* silver tantalum selenide Ag3TaSe4 (space group #215): PBEsol volume per atom 28.5 Å3/atom
* Si, (001) slab, 12.2 Å film, hydrogen-capped: PBE ionization energy 5.00 eV
* calcite-type MgCO3: AM05 calculated maximum gap around the Fermi energy 4.940 eV, calculated gap between the highest occupied and lowest unoccupied levels 4.940 eV
* Cd2SSe (space group P4/mmm): PBEsol a-axis length 3.899 Å, c lattice constant 5.522 Å
* tin tungsten oxide SnWO4 (space group #109): r2SCAN+D3(BJ) DOS within ~0.4 eV of EF 0.500 states/eV per atom
* calcium nitride Ca2N (space group #166), (11-20) slab, 7.2 Å film: PBE avg. NN distance rNN 2.241 Å, film thickness (nucleus to nucleus) 5.425 Å, closest atom–atom distance 2.193 Å
* ordered Na6ZnSe0.5S3.5 (space group #156): r2SCAN electron band mass 0.29 m_0
* iron rhodium silicide FeRhSi (space group #189): PBEsol volume per atom 12.9 Å3/atom
* Na6HgSb (space group P-6m2): PBE+D3 DOS within ~0.4 eV of EF 0.359 states/eV per atom
* tungsten aluminum silicide W2AlSi3 (space group #99): PET-OMAD-S (machine-learned potential) volume per atom 13.8 Å3/atom
* AlGa2BN4 (space group #38): PBE (remark: doubtful: the cell and its end members may not have kept one structure) AlB3N4–AlGa3N4 mixing energy (Amm2 endmembers as reference) 145.2 meV atom⁻¹
* hexagonal ZnTe (space group #186), (11-20) slab, 12.8 Å film: HSE06@PBE ionization energy 5.68 eV [experimental value: ZnTe (phase not stated): ionisation energy 5.76 eV (photothreshold)]